Calculated properties

We ran r²SCAN on a neutral missing Sn atom (v<sub>Sn</sub>) (site 1 of 2) in a sheet of magnesium tin oxide (MgSn<sub>3</sub>O<sub>4</sub>) (supercell size: 32 atoms, reference: pure elements) and found that its E<sub>f</sub> is 2.95 eV.
We ran LDA on the (11-20) surface of CsLiZrF6 in P312 (5.5 Å film) and found that its E<sub>vac</sub> − E<sub>CBM</sub> is 2.11 eV.